According to optB88-vdW//rev-vdW-DF2, the reaction HCOOH* → COOH* + H* on Mo(321) precovered with 9.0 CO per nm² (1.11 nm² cell) (remark: the same calculation in rev-vdW-DF2 missed its lab check on clean surfaces' barriers; the layer has a lower arrangement that the search missed; the layer rearranges into a higher form than its reference, and a lower one may exist; the search may have missed a lower arrangement of the layer) has a ΔE_TS relative to the clean surface (gas-phase reference for both) of 0.70 eV.
According to optB88-vdW//rev-vdW-DF2, the reaction Si2Cl6* → 2 SiCl3* on Si-terminated IrSi(011) (axes b < a < c) precovered with 3.8 PF3 per nm² (simulation cell of 1.57 nm² in the surface plane) (remark: the same calculation in rev-vdW-DF2 missed its lab check on clean surfaces' barriers; only an estimate, as no saddle converged; the clean surface's value is doubtful; it binds differently on the clean surface) has a ΔE_TS relative to the clean surface (gas-phase reference for both) of 1.36 eV.